Q: What does HSE06 hybrid DFT give for MgCd2Te3 [Cc, #9]?
A: The computed band gap is 2.08 eV.

Task: estimate the HSE06 hybrid DFT result for KMnI3 [Pnma, #62].
Answer: formation energy -1.20 eV per atom

Task: estimate the r2SCAN meta-GGA result for MnTh2N3 [Immm, #71].
Answer: formation energy -1.56 eV per atom

Task: estimate the derived from diffusion Monte Carlo on cohesion (with LDA's fixed nodes) and from the RPA on formation and cohesion (on r2SCAN's orbitals) result for Sb2Se5 [Fdd2, #43].
Answer: shortfall of the RPA's cohesive energy 0.06 eV per atom

Q: What does r2SCAN meta-GGA give for NbRh4In3(114) surface [I4/mmm, #139]?
A: The work function is 4.57 eV.

Task: estimate the r2SCAN meta-GGA result for Pd2SnGe [Pbcm, #57].
Answer: formation energy -0.41 eV per atom

Q: What does the RPA on formation and cohesion (on r2SCAN's orbitals) give for TaO [Pm-3m, #221]?
A: The cohesive energy by the RPA is 7.37 eV per atom and the formation energy by the RPA is -2.11 eV per atom.

Task: estimate the r2SCAN meta-GGA result for Sc5Co(010) surface [Cmcm, #63].
Answer: surface energy 1.19 J/m²

Q: What does r2SCAN+rVV10 give for RbSc2F7 [Cmmm, #65]?
A: The volume is 14.1 Å³ per atom.

Task: estimate the r2SCAN meta-GGA result for Ta2MoIr [Fm-3m, #225].
Answer: formation energy -0.44 eV per atom

Q: What does r2SCAN meta-GGA give for Bi6TeO12 [R-3, #148]?
A: The density is 8.79 g/cm³, the energy above competing phases is 12 meV/atom and the cohesive energy is 3.91 eV/atom.

Task: estimate the DD-r2SCANH with spin-orbit coupling result for Cu2MgSiSeS3 [Pmn21, #31].
Answer: excess of the least direct gap over the band gap by DD-r2SCANH 0.00 eV

Task: estimate the r2SCAN meta-GGA result for BaZrN2(001) surface [P4/nmm, #129].
Answer: surface energy 0.60 J/m²

Q: What does r2SCAN meta-GGA give for Ti3Mo3B4(013) surface [Amm2, #38]?
A: The surface energy is 3.33 J/m².

Q: What does HSE06 hybrid DFT give for Li2NiO2 [P-3m1, #164]?
A: The bulk modulus in HSE06 is 129 GPa, the shear modulus in HSE06 is 83 GPa and the Young's modulus in HSE06 is 205 GPa.

Task: estimate the r2SCAN meta-GGA result for CeRuB2 [Pnma, #62].
Answer: shear modulus 91 GPa and Young's modulus 236 GPa

Q: What does r2SCAN meta-GGA give for BaPd2In(110) surface [Pnma, #62]?
A: The surface energy is 0.77 J/m².

Task: estimate the DFT (PBEsol) result for Y2GaAs [Cmcm, #63].
Answer: formation energy -1.14 eV per atom

Task: estimate the AFQMC on the volume (with the RPA's size correction) result for Y2ZrMoO8 [I-4].
Answer: bulk modulus by AFQMC 136.7 GPa, volume by AFQMC 12.37 Å³ per atom and correction by AFQMC to the volume -0.8 %

Task: estimate the r2SCAN meta-GGA result for the (210) surface of Ca3ZnO [Pm-3m].
Answer: surface energy 0.84 J/m²

Task: estimate the r2SCAN+rVV10 result for SrH2Cl4 [Fdd2, #43].
Answer: shear modulus 4 GPa and Young's modulus 11 GPa

Q: What does r2SCAN meta-GGA give for Zr2TlC [P63/mmc]?
A: The bulk modulus is 126 GPa.

Q: What does r2SCAN+U give for Cu5Cr2O10 [P-1, #2]?
A: The bulk modulus is 68 GPa.

Task: estimate the r2SCAN meta-GGA result for Zn3MnS4(11-20) surface [P3m1, #156].
Answer: ionization energy 6.06 eV